{"compound": "theta-Al₂O₃", "system": "oxygen–aluminum divacancy (V_O–V_Al), charge -2, spin 1/2, on the Al site with 4 O at a mean 1.77 Å and the O site with 3 Al at a mean 1.83 Å, about Cs symmetry, nucleus: Al with 6 O at 1.81 to 2.08 Å, part of the defect, 7.49 Å from the atom with the most spin", "method": "hybrid DFT (HSE06)", "remark": "the isotropic part lacks core polarization", "²⁷Al Fermi contact coupling A_iso [MHz]": 0.36, "²⁷Al anisotropic hyperfine constant b (A∥ = a + 2b) [MHz]": 0.05}
{"compound": "AlN", "system": "native Al interstitial (Alᵢ), charge +2, spin 1/2, about C3v symmetry, nucleus: Al with 4 N at 1.83 to 2.21 Å and 1 Al at 2.41 Å, 2.41 Å from the atom with the most spin, mean of 3 alike", "method": "r2SCAN on HSE06 geometries", "remark": "this charge is never the stable one; the isotropic part lacks core polarization", "²⁷Al Fermi contact coupling A_iso [MHz]": -15.4, "²⁷Al anisotropic hyperfine constant b (A∥ = a + 2b) [MHz]": 4.79}